We ran mBEEF on CaHf₅Al₂N₂ (#1) (two solute atoms near each other) (remark: doubtful: it includes the strain energy of another functional's geometry) and found that its pair binding energy (negative = bound) is -0.134 eV.
We ran DFT-LDA on Ni5SbGe2S8 (P1) (close pair) (remark: doubtful: it includes the strain energy of another functional's geometry) and found that its pair binding energy (negative = bound) is -0.638 eV.
When BeZn₈Te₉ (#160) (long dopant–dopant distance) is calculated with HISS (remark: doubtful: it includes the strain energy of another functional's geometry), the pair binding energy (negative = bound) is -0.057 eV.
We ran HSE12s on Ru4BeSn7 (Cm) (close pair) (remark: doubtful: it includes the strain energy of another functional's geometry) and found that its pair binding energy (negative = bound) is -0.372 eV.
When ordered Cs₁.₇₅K₀.₂₅CdPb (#1) (long dopant–dopant distance) is calculated with r2SCAN+rVV10, the pair binding energy (negative = bound) is -0.023 eV.
When In₆Ga₆PN₉As₂ (#6) (two solute atoms near each other) is calculated with GGA-PBEsol, the pair binding energy (negative = bound) is -0.101 eV.
We ran GGA-PBEsol on Ni6V6O19Cl2 (P1) (far pair) (remark: doubtful: the cells may differ in a second way, such as a distortion that only some of them made, so their differences needn't come from the stated change) and found that its pair binding energy (negative = bound) is -0.191 eV.
When Cd9Hg6Te2Se13 (Cm) (close pair) is calculated with SevenNet-l3i5 (machine-learned potential), the pair binding energy (negative = bound) is -0.052 eV.
We ran SOGGA on CaSb₇Te₆ (#160) (long dopant–dopant distance) (remark: doubtful: it includes the strain energy of another functional's geometry) and found that its pair binding energy (negative = bound) is 1.756 eV.
We ran GGA-PBEsol on Al5SiAs2Sb4 (P1) (close pair) (remark: doubtful: the reference from which the result counts may be unsound) and found that its pair binding energy (negative = bound) is 0.022 eV.
We ran HSE on In₂Ga₅GeP₂As₆ (#1) (two solute atoms near each other) (remark: doubtful: it includes the strain energy of another functional's geometry) and found that its pair binding energy (negative = bound) is -0.166 eV.
We ran PET-OMat-S (machine-learned potential) on ordered Hf₁.₅Zr₆.₅WP₉ (#1) (intermediate defect pair) and found that its pair binding energy (negative = bound) is -0.182 eV.
We ran r²SCAN on Ca₃Mg₃Pd₅AuGa₆ (#12) (two solute atoms near each other) (remark: doubtful) and found that its pair binding energy (negative = bound) is 0.030 eV.
We ran HISS on Zr₇TaAu₂C₄As₂ (#156) (intermediate defect pair) (remark: doubtful: it includes the strain energy of another functional's geometry) and found that its pair binding energy (negative = bound) is 0.025 eV.
We ran SOGGA11 on Sr₉Al₈SnSi₁₈ (#1) (intermediate defect pair) (remark: doubtful: it includes the strain energy of another functional's geometry) and found that its pair binding energy (negative = bound) is 0.081 eV.
When Y2Sc2CdIn11 (I4mm) (middle pair) is calculated with HSE (remark: doubtful: it includes the strain energy of another functional's geometry), the pair binding energy (negative = bound) is -0.154 eV.
We ran GGA-PBEsol on Hf₂Pt₈AlNi₅ (#12) (two solute atoms near each other) (remark: doubtful: the cells may differ in a second way, such as a distortion that only some of them made, so their differences needn't come from the stated change) and found that its pair binding energy (negative = bound) is 0.079 eV.
When Zr₁₀Ti₂PdIn₃ (#99) (intermediate defect pair) is calculated with HSE (remark: doubtful: it includes the strain energy of another functional's geometry), the pair binding energy (negative = bound) is -0.242 eV.
We ran r2SCAN+rVV10 on In₃Ga₆As₈Te (#8) (two solute atoms near each other) (remark: doubtful) and found that its pair binding energy (negative = bound) is 0.258 eV.
When V4O9Br (Cm) (middle pair) is calculated with GGA-PBEsol (remark: doubtful: the reference from which the result counts may be unsound), the pair binding energy (negative = bound) is 0.489 eV.
We ran GGA-PBEsol on Y₁₁ScPd₂Ni₂ (#1) (two solute atoms near each other) and found that its pair binding energy (negative = bound) is -0.071 eV.
We ran MACE-MPA-0 (machine-learned potential) on LaMo11Ir4 (Immm) (close pair) (remark: doubtful: the cell's symmetry or starting geometry may have kept it from a lower structure) and found that its pair binding energy (negative = bound) is -0.596 eV.
When Sc₂₅Cd₂N₂₇ (#71) (two solute atoms near each other) is calculated with r2SCAN+rVV10 (remark: doubtful: it includes the strain energy of another functional's geometry), the pair binding energy (negative = bound) is 0.071 eV.
We ran vdW-DF-C09 on Sr₂In₄O₇N (#1) (two solute atoms near each other) (remark: doubtful: it includes the strain energy of another functional's geometry) and found that its pair binding energy (negative = bound) is -0.162 eV.
When ordered In₀.₁₂₅Ga₀.₈₇₅As₀.₁₂₅P₀.₈₇₅ (#25) (two solute atoms near each other) is calculated with SevenNet-l3i5 (machine-learned potential) (remark: doubtful: the cells may differ in a second way, such as a distortion that only some of them made, so their differences needn't come from the stated change), the pair binding energy (negative = bound) is 0.003 eV.
When Re₃Cl₈F (#1) (two solute atoms near each other) is calculated with r²SCAN (remark: doubtful: it includes the strain energy of another functional's geometry), the pair binding energy (negative = bound) is -0.361 eV.
When Hg5BiTe6 (P1) (far pair) is calculated with SCAN+rVV10 (remark: doubtful: it includes the strain energy of another functional's geometry), the pair binding energy (negative = bound) is -0.816 eV.
We ran r²SCAN on Fe₂₅Ir₂ (#71) (two solute atoms near each other) (remark: doubtful: it includes the strain energy of another functional's geometry) and found that its pair binding energy (negative = bound) is 0.110 eV.
When CoNi₆Ge (#8) (two solute atoms near each other) is calculated with PET-OMat-S (machine-learned potential), the pair binding energy (negative = bound) is 0.089 eV.
When Ag₂Cd₄Tl₂S₇Cl (#8) (long dopant–dopant distance) is calculated with GGA-PBEsol (remark: doubtful), the pair binding energy (negative = bound) is -0.166 eV.
We ran GGA-PBEsol on Al21Si2P10As9 (P3) (far pair) (remark: doubtful) and found that its pair binding energy (negative = bound) is -0.051 eV.
When Ga₂Al₄P₅Se (#8) (long dopant–dopant distance) is calculated with r2SCAN+rVV10, the pair binding energy (negative = bound) is 0.132 eV.